First-principles data

Formula, Symmetry, Theory, Largest sphere-integrated Cu moment magnitude [μB]
monoclinic RbAcCuO3, C2/m, DFT-HSE06, 0.63